## orthorhombic PbSi4C (space group Imm2)
mBEEF results
density of states within about 0.2 eV of the Fermi level: 0.241 states/eV per atom

## trigonal Mg2V4CN (space group P-3m1)
r2SCAN meta-GGA results
density of states within about 0.2 eV of the Fermi level: 0.586 states/eV per atom